alpha-Al2O3 (R-3c), vacancy of O next to a vacancy of O, net spin 0 μB at charge 0 and 1 μB at charge -1
functional: DD-r2SCAN + one-dimensional multiphonon theory with HSE06 coupling
remark: such values missed their lab check badly, and real capture can be far faster
direct multiphonon capture cross-section at 300 K (electron capture at charge 0): 4e-15 cm²

diamond cubic Si (Fd-3m), Se on Si's site next to Zn on Si's site, net spin 1 μB at charge +1 and 0 μB at charge 0
functional: HISS + one-dimensional multiphonon theory with HSE06 coupling
remark: the carrier changes its orbital on the way; from an extrapolated curve; such values missed their lab check badly, and real capture can be far faster
direct multiphonon capture cross-section at 300 K (hole capture at charge 0): 6e-14 cm²

rutile (TiO2), Au_{Ti} defect, net spin moment: 1 μB for charge -2, 0 μB for charge -3, metastable defect configuration for charge -2
functional: HISS + one-dimensional multiphonon theory with HSE06 coupling
remark: depends on the cell's size; a lower state was found; such values missed their lab check badly, and real capture can be far faster
direct multiphonon capture cross-section at 300 K (electron capture at charge -2): 1.2e-15 cm²

4H-SiC, V_{Si}–P_{Si}, hexagonal and quasi-cubic Si sites, net spin 3 μB at charge 0 and 2 μB at charge -1, metastable configuration at charge 0
functional: r2SCAN + one-dimensional multiphonon theory with HSE06 coupling
remark: other routes probably dominate; such values missed their lab check badly, and real capture can be far faster
direct multiphonon capture cross-section at 300 K (hole capture at charge -1): 3.2e-19 cm²